Within Boltzmann equation in the hybrid HSE06, LaSeS (space group P21/c, #14) (temperature: 300) is found to have a mean relative phonon linewidth at room temperature (BTE, HSE06) of 1.87 % and a HSE06 BTE fraction of phonon thermal conductivity arising from intermode tunneling at room temperature of 7.37 %.